Computed values

The (110) face of Hg<sub>2</sub>CdS<sub>3</sub> in C2 was studied in r2SCAN (remark: may be polar), where its surface energy σ equals 0.30 J m⁻².
The (102) face of FeCoB<sub>2</sub> in Pmc2<sub>1</sub> was studied in r2SCAN, where its surface energy σ equals 2.20 J m⁻².
The (-111) face of BaCuO<sub>2</sub>(O<sub>2</sub>) in P-1 was studied in r2SCAN+U, where its surface energy σ equals 0.41 J m⁻².
The (010) face of Mg<sub>2</sub>NiZnGeSi in Pmm2 (no spin) was studied in r2SCAN, where its surface energy σ equals 1.03 J m⁻².
Within r2SCAN+rVV10, the (201) face of KMg<sub>2</sub>BiSe in P2/m is found to have a surface energy σ of 0.42 J m⁻².
The (11-22) face of SnGe<sub>2</sub>O<sub>6</sub> in P-31m was studied in r2SCAN, where its surface energy σ equals 1.54 J m⁻².
Within r2SCAN, the (110) surface of Mg2NiGa in F-43m (no spin) is found to have a surface energy σ of 0.72 J m⁻².
The (001) face of CuGaAl<sub>4</sub>Se<sub>8</sub> in P-42m was studied in r2SCAN (remark: may be polar), where its surface energy σ equals 0.40 J m⁻².
Within r2SCAN, the (20-1) face of Pt<sub>2</sub>Ga<sub>2</sub>O<sub>7</sub> in C2/m is found to have a surface energy σ of 0.99 J m⁻².
The (01-12) face of Na<sub>3</sub>Zr<sub>4</sub>Se<sub>7</sub> in R3 was studied in r2SCAN (remark: perhaps lowered by a distortion), where its surface energy σ equals 0.39 J m⁻².
Within r2SCAN, the (10-12) surface of PbGe5O12 in P-31m is found to have a surface energy σ of 1.08 J m⁻².
The (100) surface of MgMo2O7 in P21 was studied in r2SCAN, where its surface energy σ equals 0.37 J m⁻².
Within r2SCAN, the (211) face of ordered Sr<sub>0.5</sub>Ca<sub>0.5</sub>SnO<sub>3</sub> in Pmc2<sub>1</sub> is found to have a surface energy σ of 1.44 J m⁻².
Within r2SCAN, the (211) face of Mg<sub>4</sub>GeP<sub>4</sub> in P-43m is found to have a surface energy σ of 0.34 J m⁻².
The (0001) face of Tl<sub>2</sub>PbS<sub>2</sub> in R-3m was studied in r2SCAN+rVV10, where its surface energy σ equals 0.20 J m⁻².
Within r2SCAN, the (01-11) face of CaMg<sub>2</sub>N<sub>2</sub> in P-3m1 is found to have a surface energy σ of 1.04 J m⁻².
Within r2SCAN, the (-111) surface of PbBi6O12 in P-1 (remark: perhaps lowered by a distortion) is found to have a surface energy σ of 0.31 J m⁻².
Within r2SCAN, the (101) face of ordered Na<sub>2</sub>Ga<sub>0.5</sub>Al<sub>0.5</sub>TaO<sub>5</sub> in Pmc2<sub>1</sub> is found to have a surface energy σ of 1.29 J m⁻².
The (0001) face of MgSi<sub>2</sub>C<sub>2</sub> in P6<sub>3</sub>/mmc was studied in r2SCAN, where its surface energy σ equals 1.69 J m⁻².
Within PBEsol, the (021) face of Fe<sub>2</sub>Al<sub>2</sub>SiB<sub>6</sub> in Cmmm is found to have a surface energy σ of 1.65 J m⁻².
Within r2SCAN, the (011) surface of BaSnS3 in Pnma is found to have a surface energy σ of 0.40 J m⁻².
The (001) face of TlSb<sub>2</sub>O<sub>6</sub> in P4<sub>2</sub>/mnm was studied in r2SCAN, where its surface energy σ equals 0.44 J m⁻².
Within PBEsol, the (011) surface of Sr2ReC2 in Pnma is found to have a surface energy σ of 0.78 J m⁻².
Within r2SCAN+rVV10, the (001) face of Sc<sub>4</sub>Te<sub>4</sub>Se in C2/m is found to have a surface energy σ of 0.45 J m⁻².